First-principles data

[r²SCAN] In2Al3NSb4 (R3m): density = 4.873 g/cm³, mean distance to the nearest neighbour = 2.503 Å, lattice constant a = 4.269 Å, lattice constant c = 52.56 Å, mean distance from the Al site to its first shell of neighbours = 2.508 Å
[r²SCAN] V2Mg2O7 (No. 2), uniaxially strained by +1% along [010]: energy relative to the unstrained cell = 0.422 meV/atom, uniaxial stress, positive in tension = 1.112 GPa
[HSE06] Pd3PuC (No. 221): computed band gap = 0.00 eV
[AM05] Pt3Mo (No. 221), -1.5% (001) biaxial strain (remark: doubtful): mean Fermi velocity = 2.871 10⁵ m/s, energy relative to the unstrained cell = 5.836 meV/atom, mean in-plane stress, positive in tension = -4.741 GPa